First-principles data

Crystal & Space group & System & Theory & Remark & Result & expt. \\
\hline
SnNi₂Pd & P4/mmm, tetragonal & Ag on the Pd site, sublattice concentration 1/8 & optPBE-vdW & doubtful: the average over energy may be far from the value at the Fermi level itself, and can even change the other way & density of states within about 0.4 eV of the Fermi level 0.592 states/eV per atom & - \\
In₂S₃ & R3̄c, rhombohedral & - & HISS & - & calculated widest gap near the Fermi level 2.166 eV; calculated gap between filled and empty levels 2.166 eV & In2S3 (β, I41/amd): band gap 2.1 eV (indirect) \\
AsSe₂ & C2/m, monoclinic & 2D slab, 3-layer & HSE06+D3 & - & calculated smallest direct gap 1.827 eV & - \\
HfSn2PtSe8 & Cm & sheet, 2 layers & HSE06+D3 & - & electron affinity 4.82 eV & - \\
InTeS (110) & Cmcm, orthorhombic & film 11.3 angstroms in thickness & r2SCAN & - & density of states within about 0.2 eV of the Fermi level 0.209 states/eV per atom & - \\
Al₂In₅Sb₇ & Cm, monoclinic & Cd on the In site (site 1 of 5), sublattice concentration 1/15 & PBEsol & - & substitution energy 0.41 eV & - \\
In3AlP4 & R-3m & (11-20) surface, 9.5 Å film & MS-PBEl & - & density of states within about 0.2 eV of the Fermi level 0.268 states/eV per atom & - \\
AlCuF₆ & R3̄, rhombohedral & - & LDA+U & - & calculated band gap 1.39 eV & - \\
SnGe₇C₂ (100) & I4̄m2, tetragonal & film 7.4 angstroms in thickness & HSE06 & - & calculated band gap 0.00 eV & - \\
AgPd₄La₂Sb₃ & C222, orthorhombic & Bi on the Sb site (5-fold site), sublattice concentration 1/9 & r2SCAN & - & lattice constant a 6.531 Å; lattice constant b 6.536 Å; lattice constant c 10.55 Å; mean distance from the doped site to its 5 nearest neighbours 2.787 Å; change in volume per atom 0.779 % & - \\
V2CrS6 & C2/m & sheet, 2 layers & r²SCAN+D3(BJ) & doubtful: the cells may differ in a second way, such as a distortion that only some of them made, so their differences needn't come from the stated change & mean distance to the nearest neighbour 2.308 Å & - \\
Ru₂Cr (100) & C2/m, monoclinic & film 4.6 angstroms in thickness & HSE06 & doubtful: it includes the strain energy of another functional's geometry & surface energy 3.02 J/m2 & - \\
Rh₃Ti & P6₃/mmc, hexagonal & - & r2SCAN & - & density of states within about 0.2 eV of the Fermi level 0.782 states/eV per atom & - \\
MnWTa₂ & - & (100)-oriented film, approx. thickness: 9 Å, orientation: {110} (parent cubic basis) & PBEsol & - & density of states within about 0.2 eV of the Fermi level 0.852 states/eV per atom & - \\
TaBSe & R-3m & sheet, 1 layer & r²SCAN+D3(BJ) & - & calculated band gap 0.00 eV & - \\
USeO₅ & P2₁/m, monoclinic & P on the O site (site 1 of 3), sublattice concentration 1/20 & r²SCAN+D3(BJ) & - & substitution energy 5.10 eV & - \\